DFT results

| Compound | Space group | System | Method | Remark | Result |
|---|---|---|---|---|---|
| an extra Rh atom in amorphous HfSiO4 | - | charge +1, mean over cells' lowest sites | r2SCAN | this method missed its lab check; a learned potential made the glass | distance from Rh to its nearest atom 2.26 Å |
| zinc-blende Si0.5Ge0.5 | No. 216 | interstitial B atom (B(i)), an ordered alloy, charge 0, spin 1/2, about Cs symmetry, nucleus: Si with 1 B at 1.96 Å and 3 Ge at 2.38 to 2.47 Å, 2.92 Å from the atom with the most spin | HSE06 | this charge is never the stable one | net spin on the atom (in its Voronoi cell) 0.019 electrons; net s spin on the atom (in its PAW sphere) 0.006 electrons; net p spin on the atom (in its PAW sphere) -0.001 electrons; net d spin on the atom (in its PAW sphere) 0.004 electrons |
| gas-phase dissociative ionization e⁻ + Si(nPr)Cl3 → Si(nPr)Cl2⁺ + Cl + 2 e⁻ | - | - | ωB97M-V//ωB97X-D3(BJ) | not checked against measurements | thermochemical threshold energy at 0 K 11.76 eV |
| gaseous MoF5(OH) | - | name: pentafluoro(hydroxo)molybdenum | ωB97X-D3(BJ) | - | Hirshfeld charge on the Mo atom 1.12 e; least positive Hirshfeld charge on one F atom -0.23 e; most positive Hirshfeld charge on one F atom -0.21 e; Hirshfeld charge on the hydroxo ligand -0.05 e |
| R3m InGaZnO4 with Ti substituted for 6.25% of the Ga atoms (7.7×10²⁰ cm⁻³) | - | crystalline, Ga and Zn in distinct layers, ordered neutral dopants, lattice constants fixed at pristine r2SCAN values, SOC neglected | r2SCAN | not checked against measurements | Fermi level above the conduction band edge (undoped host with as many electrons in rigid bands) 1.000 eV; density of states at the Fermi level (undoped host with as many electrons in rigid bands) 1.5e+21 per eV per cm³ |
| elementary step NH2(ads) + O(ads) → NH(ads) + OH(ads) on the Si-terminated (10-12) surface of TaSi2 | - | - | r²SCAN+rVV10//rev-vdW-DF2 | not checked against measurements; the surface itself rearranges | reaction energy (each species adsorbed separately) 0.47 eV |
| reaction Mo((CH3)3CNH)((CH3)3CN)(NH2)* + H* → Mo((CH3)3CN)(NH2)* + (CH3)3CNH2* on Mo/N-terminated β-Mo2N(001) | - | - | RPBE//rev-vdW-DF2 | this method puts whole depositions too far uphill; the program warned about an electronic state | reaction energy (each species adsorbed separately) -0.27 eV |
| Ir(111)-(2×2) with 0.25 ML of O in fcc sites | - | I atom (bonded to Si) of intact adsorbed SiH2I2, surface coverage 0.98 nm⁻² | r²SCAN ΔSCF on r²SCAN+rVV10 geometries | not checked against measurements; at best metastable, as a reacted form is lower | initial-state part of the I 3d5/2 shift (relative to I bonded to Si in gaseous SiH2I2, after adding the adsorbate-free surface's work function) -0.60 eV |
| elementary step CH3CC* + * → CH2CC* + H* on θ-CuAl2(001) with Al termination | - | - | optB88-vdW//rev-vdW-DF2 | not checked against measurements; the surface itself rearranges | reaction energy (each species adsorbed separately) -0.08 eV |
| a-InGaZnO4 | - | Zn atom (bonded to 4 O; 3.42 Å from the defect) at an O vacancy (charge 0; the missing O was bonded to 1 In, 1 Ga and 2 Zn; nearest metals Zn at 1.5 Å, Ga at 2.0 Å, Zn at 2.3 Å, In at 2.9 Å and Ga at 3.3 Å) | r2SCAN | not checked against measurements; a learned potential made the glass; with the core hole its sign may differ | initial-state Zn 1s binding-energy shift (relative to its element's mean in the defect-free film) 0.24 eV; initial-state Zn 1s binding-energy shift (relative to the same atom without the defect) 0.01 eV |
| SiH3N(CH3)2 adsorbed on Mo(321) | - | - | rev-vdW-DF2 | this method missed its lab check; some starts fell apart, so it may be short-lived | adsorption energy (negative if bound) -2.99 eV; formation energy (against CH4(g), NH3(g), SiH4(g) and H2(g)) -1.36 eV |
| otherwise H-covered Si(001) with a (2×1) reconstruction | - | reaction H2O(g) → OH* + H* (dissociative adsorption) at neighbouring atoms of two dimers in one row (bare Si and bare Si), 2.36 nm² surface cell | transition-state theory on ωB97M-V//r²SCAN+rVV10 | r2SCAN+rVV10 missed its lab check on barriers | log10 of the rate constant of crossing the barrier in s⁻¹ (from the adsorbed state, 400 °C) 12.2; log10 of the rate constant of crossing the barrier in s⁻¹ (from the adsorbed state, 600 °C) 12.4; log10 of the rate constant of crossing the barrier in s⁻¹ (from the adsorbed state, 800 °C) 12.4; log10 of the rate constant of crossing the barrier in s⁻¹ (from the adsorbed state, 1000 °C) 12.5 |